First-principles data

When Al2NP in P-6m2 is calculated with PBE+D3(BJ), the electron effective mass m* is 0.13 m₀.

When monoclinic VSn₃S₈ in P2/m (+1.5% uniaxial strain parallel to [100]) is calculated with PBE+D3(BJ), the calculated VBM–CBM gap is 0.00 eV.